r2SCAN+U+rVV10 run on Cd3MnCl8 (space group R-3m, #166) finished: electron effective mass in the ab plane = 0.39 m_e, effective mass of electrons along the crystallographic c axis = 0.47 m_e
r2SCAN+rVV10 run on SbOCl (space group C2/m) finished: electron effective mass along b = 0.52 m_e, electron effective mass m* along a direction tilted 12° from the reciprocal axis a* = 0.73 m_e, m_e* at 12° from c = 5.4 m_e
r2SCAN run on Sr6Pd5O15 (space group C2, #5) finished: electron effective mass along a direction 8° from [10−1] = 2.2 m_e, electron effective mass along b = 4.7 m_e, electron effective mass along a direction 14° from [101] = 9.0 m_e
r2SCAN+rVV10 run on C2H5Cu2N5O5S (space group P21/c) finished: electron mass 12° off the a-axis = 9.3 m_e, electron effective mass along b = 12 m_e, electron effective mass at 12° from c* = 46 m_e
r2SCAN run on Bi3O4F (space group R-3m) finished: electron effective mass in the ab plane = 0.61 m_e, effective mass of electrons along the crystallographic c axis = 0.42 m_e
r2SCAN run on Na6CrP4 (space group P6_3mc, #186) finished: electron effective mass in the ab plane = 4.2 m_e, effective mass of electrons along the crystallographic c axis = 1.7 m_e
r2SCAN run on KSr3BiO6 (space group R-3c, #167) finished: electron effective mass in the ab plane = 0.47 m_e, effective mass of electrons along the crystallographic c axis = 0.54 m_e
r2SCAN run on ordered Ga1.5Al0.5O3 (space group P-1, #2) finished: electron effective mass at 31° from c* = 0.30 m_e, electron mass 40° off the a-axis = 0.31 m_e, conduction-band effective mass 43° off the ac-plane normal = 0.32 m_e
r2SCAN run on Bi3ScO6 (space group P2_1/c, #14) finished: electron effective mass m* along a direction tilted 27° from the reciprocal axis a* = 0.43 m_e, electron effective mass along a direction 7° from [10−1] = 0.58 m_e, electron effective mass along b = 0.83 m_e
r2SCAN run on Rb2KHoF6 (space group P21/c) finished: electron effective mass at 8° from c* = 0.53 m_e, conduction-band effective mass normal to that direction = 0.54 m_e
r2SCAN run on LaBi3O4Cl4 (space group Amm2, #38) finished: electron effective mass along b = 0.33 m_e, conduction-band effective mass along a = 0.33 m_e, effective mass of electrons along the crystallographic c axis = 0.49 m_e
r2SCAN+rVV10 run on C9H12BIO5 (space group P-1) finished: electron effective mass along a direction 13° from [1−11] = 14 m_e, electron effective mass along a direction 16° from [10−1] = 16 m_e, electron effective mass along a direction 12° from [110] = 27 m_e